We ran VASP (PBEsol, Makov-Payne) on threefold vacancy beside La in HfO2 at Δμ(O) = −3.9 eV and found that its photoionization energy of the first trapped electron is 2.23 eV, its effective Hubbard U of the defect is 0.837 eV and its E$_{bind}$ is 1.05 eV.